β-ZrF4 (100) facet, reaction Zr(CH3COO)* + F* + CH3COOH(g) → Zr(CH3COO)2* + HF(g) at a top Zr atom (originally bonded to 6 F), cell area 1.54 nm²
functional: ωB97M-V//r2SCAN+rVV10
remark: not checked against measurements
reaction energy for uptake of the ligand: -0.48 eV

fluorine-terminated m-HfO2(-111) with a F surface density of 18.3 nm⁻², reaction Hf(NMe2)2* + F* + Ga(NMe2)3(g) → Hf(NMe2)3* + GaF(NMe2)2(g) at a top Hf atom (originally bonded to 6 F; already out on the surface, 6.3 Å from its lattice site), rebuilt surface structure, A_cell = 1.31 nm²
functional: rev-vdW-DF2//r2SCAN+rVV10
remark: not checked against measurements; includes a rearrangement of the surface; the last uptake includes an O atom's return to its site; the surface has many rebuilt forms, and lower ones may exist; the surface is metastable, as it has a lower form
reaction energy for uptake of the ligand: 0.47 eV